{"formula": "an adlayer of cod on Ru(0001)", "case": "1.59 nm² cell, cod: 1,5-cyclooctadiene", "xc": "optB88-vdW//rev-vdW-DF2", "remark": "not checked against measurements", "mean adsorption energy per adsorbate (negative if bound) (0.6 per nm²) [eV]": -2.16, "mean adsorption energy per adsorbate (negative if bound) (1.3 per nm²) [eV]": -2.02, "mean adsorption energy per adsorbate (negative if bound) (1.9 per nm²) [eV]": -1.95, "mean adsorption energy per adsorbate (negative if bound) (3.1 per nm²) [eV]": -1.63}